Calculated properties

compound & space group & method & result \\
\hline
Mg5In2 & Ibam & r2SCAN meta-GGA & resistivity times mean free path along worst axis 17.7 ×10⁻¹⁶ Ω m² \\
zirconium cobalt (ZrCo) & Pnma & r2SCAN meta-GGA & resistivity times mean free path along worst axis 28.1 ×10⁻¹⁶ Ω m² \\
YCuAu & Cmcm & r2SCAN meta-GGA & resistivity times mean free path along worst axis 22.2 ×10⁻¹⁶ Ω m² \\
Ti2Ir2Au & P4/mbm & r2SCAN meta-GGA & resistivity times mean free path along worst axis 14.5 ×10⁻¹⁶ Ω m² \\
Zr$_{5}$Bi & Cmmm & r2SCAN meta-GGA & resistivity times mean free path along worst axis 21.6 ×10⁻¹⁶ Ω m²; spin polarisation of current -1 % \\
Sr3Pd4Sn4 & C2/m & r2SCAN meta-GGA & resistivity times mean free path along worst axis 53.8 ×10⁻¹⁶ Ω m² \\
Ca$_{2}$Ag$_{3}$InGe$_{4}$ & P$\bar{4}$m2 & r2SCAN meta-GGA & resistivity times mean free path along worst axis 82.5 ×10⁻¹⁶ Ω m² \\
ordered CrAs$_{0.25}$P$_{0.75}$ & Pmm2 & r2SCAN meta-GGA & resistivity times mean free path along worst axis 49.5 ×10⁻¹⁶ Ω m² \\
YRh2B2 & I4/mmm & r2SCAN meta-GGA & resistivity times mean free path along worst axis 17.5 ×10⁻¹⁶ Ω m² \\
CaY$_{3}$Au$_{4}$ & R$\bar{3}$m & r2SCAN meta-GGA & resistivity times mean free path along worst axis 14.8 ×10⁻¹⁶ Ω m² \\
KV$_{5}$Te$_{8}$ & C2/m & r²SCAN+rVV10 & resistivity times mean free path along worst axis 220 ×10⁻¹⁶ Ω m²; spin polarisation of current 81 % \\
Sr4ZnSn8 & Pmm2 & r2SCAN meta-GGA & resistivity times mean free path along worst axis 171 ×10⁻¹⁶ Ω m² \\
Ni4ZnAl3 & P4/mmm & r2SCAN meta-GGA & resistivity times mean free path along worst axis 10.5 ×10⁻¹⁶ Ω m² \\
Ni2IrPt & P4/mmm & r2SCAN meta-GGA & resistivity times mean free path along worst axis 23.8 ×10⁻¹⁶ Ω m² \\
Cr$_{5}$Fe & Cmmm & r2SCAN meta-GGA & resistivity times mean free path along worst axis 53.0 ×10⁻¹⁶ Ω m²; spin polarisation of current -4 % \\
LiZn$_{3}$F$_{8}$ & Cm & r2SCAN meta-GGA & resistivity times mean free path along worst axis 683 ×10⁻¹⁶ Ω m²; spin polarisation of current -96 % \\
YMg$_{3}$Zn$_{8}$ & R3m & r2SCAN meta-GGA & resistivity times mean free path along worst axis 21.3 ×10⁻¹⁶ Ω m² \\
Ba$_{2}$Nb$_{5}$O$_{9}$ & P4/mmm & r2SCAN meta-GGA & resistivity times mean free path along worst axis 178 ×10⁻¹⁶ Ω m² \\
Y$_{3}$Mg$_{3}$Zn$_{8}$ & Immm & r2SCAN meta-GGA & resistivity times mean free path along worst axis 21.7 ×10⁻¹⁶ Ω m² \\
Nb2V3W2 & C2/m & r2SCAN meta-GGA & resistivity times mean free path along worst axis 8.81 ×10⁻¹⁶ Ω m² \\
Zr$_{2}$PtGa$_{8}$ & P4/mmm & r2SCAN meta-GGA & resistivity times mean free path along worst axis 30.7 ×10⁻¹⁶ Ω m² \\
Sc$_{3}$Zn$_{2}$Al & Cmmm & r2SCAN meta-GGA & resistivity times mean free path along worst axis 19.6 ×10⁻¹⁶ Ω m² \\
Sc$_{3}$CuAl$_{3}$Sn$_{2}$ & P$\bar{6}$2m & r2SCAN meta-GGA & resistivity times mean free path along worst axis 21.8 ×10⁻¹⁶ Ω m² \\
Zr$_{6}$SbN & R$\bar{3}$ & r2SCAN meta-GGA & resistivity times mean free path along worst axis 31.6 ×10⁻¹⁶ Ω m² \\